Simulation summary

Mg<sub>3</sub>ZnTe<sub>4</sub> (I-42m, no. 121); G0W0@r2SCAN (with r2SCAN's spin-orbit coupling added); calculated G0W0+SOC direct band gap 3.41 eV; calculated difference between the direct and fundamental band gaps (G0W0+SOC) 0.00 eV
chalcopyrite CaGeN<sub>2</sub>; G0W0@r2SCAN (with r2SCAN's spin-orbit coupling added); calculated G0W0+SOC direct band gap 4.33 eV; calculated difference between the direct and fundamental band gaps (G0W0+SOC) 0.00 eV